Calculated properties

compound, space group, case, functional, remark, result
Ti-Ag-Au compound Ti₆AgAu, "F4₁32, #210", 2/2 SL, rSCAN, doubtful: it includes the strain energy of another functional's geometry, formation enthalpy -0.19 eV atom⁻¹
Zn₂SeS, "P3m1, #156", 2/2 SL, Stillinger-Weber (force field), -, cell volume per atom 21.3 Å³/atom
Nb-Mo-W compound NbMoW₆, "Pmmn, #59", 2/2 SL, r²SCAN, -, formation enthalpy -0.03 eV atom⁻¹
La-Co-Ga-Bi compound LaCoGa₂Bi, "P4/mmm, #123", -, PBEsol+DMFT, -, long-time d-shell moment in the paramagnet (maximum over sites) 0.159 μB; maximum equal-time d-shell moment 1.342 μB; m*/m_band 1.149
zirconium vanadium telluride (ZrVTe₄), "P3̄m1, #164", 1/1 SL, r²SCAN+rVV10, -, density of states within about 0.4 eV of the Fermi energy 0.572 states/eV per atom; spin polarization around the Fermi energy 54.48 %; largest local spin magnetic moment μ_spin 1.727 μB
Mn-Co-Pt-Ga compound MnCoPtGa, "F4̄3m, #216", -, PBEsol+DMFT, -, long-time d-shell moment in the paramagnet (maximum over sites) 3.666 μB; maximum equal-time d-shell moment 3.803 μB
Zr4FeCo, I422, -, PBEsol+DMFT, -, long-time d-shell moment in the paramagnet (maximum over sites) 0.221 μB; maximum equal-time d-shell moment 1.756 μB; m*/m_band 1.136
Ca2Co2SnSi, P21/m, 2 + 2 superlattice, GGA-PBEsol, -, formation enthalpy -0.46 eV atom⁻¹